First-principles data

1. CaTa2V2O11 (space group R-3m): PBE+U net magnetization 0.00 μ_B/atom
2. BInN2 (space group P-6m2, hexagonal): DFT (LDA) lowest Γ-point phonon frequency excluding acoustic modes (imaginary reported as negative) -608.3 1/cm
3. BrF4P (space group P4/nmm, tetragonal), on the lattice of PF4I: DFT-PBE mean nearest-neighbour (NN) spacing 1.810 Å, average nearest-neighbor distance at the 20-coordinate Br site 3.676 Å
4. AgAl3Na2O6 (space group C2/c, monoclinic): MACE-MPA-0 (machine-learned potential) heat of formation -2.40 eV/atom